1. Mo2CuO7 in P2/c, monoclinic: r2SCAN+U mean atomic volume 15 Å^3/atom
2. Tl5PSe4Cl2 in Amm2, orthorhombic: r2SCAN+rVV10 mean atomic volume 30 Å^3/atom